Simulation summary

Crystal	Symmetry	Method	Result	measured
Cs2MgI2Br2	I4/mmm	HSE06	calculated minimum direct energy gap 4.36 eV	-
Nb3VO10	P-4	HSE06	calculated minimum direct energy gap 3.56 eV	-
Cs2NaGdH2F4	P-3m1	HSE06	calculated minimum direct energy gap 3.87 eV; bandgap calculated with spin–orbit coupling (SOC) 3.86 eV; volumetric mass density 4.41 g cm⁻³; E_hull (compound itself excluded from the hull) 41 meV per atom	-
rhombohedral C60 polymer (C)	R-3m	HSE06	calculated minimum direct energy gap 1.45 eV	C (diamond, Fd-3m): smallest direct gap 7.02 eV (single crystal, 295 K, reflectance)
ScAlSe3	C2/m	HSE06	calculated minimum direct energy gap 1.97 eV; bandgap calculated with spin–orbit coupling (SOC) 1.89 eV	-
YClF2	Cmcm	HSE06+D3	calculated minimum direct energy gap 6.66 eV; bandgap calculated with spin–orbit coupling (SOC) 6.65 eV; volumetric mass density 3.47 g cm⁻³; E_hull (compound itself excluded from the hull) 46 meV per atom	-
Ba2MgS3	Pnma	HSE06	calculated minimum direct energy gap 3.24 eV; bandgap calculated with spin–orbit coupling (SOC) 3.21 eV	-
Rb2Mg7Mo12O32	P-3m1	HSE06	calculated minimum direct energy gap 2.71 eV	-